Computed values

Formula; Space group; System; Theory; Remark; Formation energy [eV per atom]; expt.
As3In6PSb2; Cm; -; PET-OMAD-S (machine-learned potential); -; -0.02; -
rubidium gallium niobium oxide Rb8GaNbO8; C2/m; -; LDA; doubtful: it includes the strain energy of another functional's geometry; -1.62; -
thallium gallium antimonide TlGaSb2; P4/mmm; -; PBEsol; -; 0.10; -
La-Ag-Li compound LaAgLi; P-6m2; -; LDA; doubtful: it includes the strain energy of another functional's geometry; -0.09; -
AsCr2P; Pmn21; -; TPSS; doubtful: it includes the strain energy of another functional's geometry; -0.31; -
Co-Al-Ni compound CoAlNi; P3m1; -; PBEsol; -; -0.14; -
Cu-Pd-Ni-Sn compound CuPdNiSn; F-43m; -; PW91; -; -0.18; -
AlAsBSb; R3m; -; PET-OMat-S (machine-learned potential); -; 0.03; -
Co-Zn compound CoZn; P6/mmm; spin-polarized, FM; PBE; -; 0.09; -
PdPt2Ni3Si6; P4mm; -; r2SCAN; doubtful: it includes the strain energy of another functional's geometry; -0.43; -
Ag-Al compound AgAl3; Pm-3m; -; MACE-MPA-0 (machine-learned potential); -; 0.04; -
hafnium germanate; R-3m; -; PBEsol; -; -2.29; -
Al3B5N8; Pmm2; -; r2SCAN; doubtful: it includes the strain energy of another functional's geometry; -1.02; -
vanadium hafnium niobium oxide VHf2NbO8; Cmm2; -; LDA; -; -3.38; -
scandium rhenium tin carbide ScRe5Sn2C2; I4/mmm; -; r2SCAN; doubtful: it includes the strain energy of another functional's geometry; 0.28; -
ruthenium nickel silicide Ru3NiSi8; R-3m; -; PBEsol; -; -0.37; -
tungsten zirconium carbide WZr4C5; R-3m; -; MACE-MPA-0 (machine-learned potential); -; -0.69; -
Ta-Mo compound TaMo3; Cmmm; -; LDA; -; -0.07; -
CdZnSeTe; R3m; -; PBEsol; -; -0.37; -
PtPdSe3S; P21; -; rev-vdW-DF2; -; -0.27; -
carborundum; P63/mmc; -; rev-vdW-DF2; -; 0.26; SiC (phase not stated): formation enthalpy -65.3 kJ/mol (298 K, marked uncertain)
titanium germanide TiGe; P4/nmm; -; vdW-DF2; doubtful: it includes the strain energy of another functional's geometry; -0.10; -
BiSbSe4Sn; R3m; -; LDA; -; -0.36; -
La4P2O3; P-6m2; -; MACE-MPA-0 (machine-learned potential); -; -2.45; -
LiInTe2; R-3m; -; PBEsol; -; -0.51; -
Fe5O8Sb; C2; -; PBE+U; -; -1.68; -
In2GaAlS6; R3; -; r2SCAN; doubtful: it includes the strain energy of another functional's geometry; -0.82; -
GaGe2S5Sb; P3m1; -; LAK; doubtful: it includes the strain energy of another functional's geometry; -0.25; -
EuTiO3; I4/mcm; -; PBE+U; -; -3.54; -
In2Ga2NSb3; R3m; -; revPBE; -; 0.04; -
titanium vanadium nitride Ti4V3N7; C2/m; -; WC; doubtful: it includes the strain energy of another functional's geometry; -1.56; -
N8Si3Zr3; R-3m; -; PBE; -; -0.90; -